When the (001) facet of Wadsley–Roth WNb12O33 (outermost layer a half layer of O, subsurface O and Nb) is calculated with r2SCAN, the vertical relaxation of surface oxygen (negative towards the centre of the slab) is 0.20 Å.
We ran r2SCAN on the (10-11) facet of Er5Ge3C [P63/mcm, #193] (outermost layer a half layer of C, subsurface Er) and found that its vertical relaxation of surface carbon (negative towards the centre of the slab) is -1.00 Å.
We ran r2SCAN+rVV10 on the (110) facet of chalcopyrite SnZnAs2 (outermost layer As, subsurface ZnSn) and found that its vertical relaxation of surface arsenic (negative towards the centre of the slab) is 0.10 Å.
When the (100) facet of wurtzite-stannite SnHgAg2Se4 (outermost layer AgSe, subsurface HgSnSe2) is calculated with r2SCAN+rVV10, the vertical relaxation of surface selenium (negative towards the centre of the slab) is 0.07 Å and the vertical relaxation of surface silver (negative towards the centre of the slab) is -0.93 Å.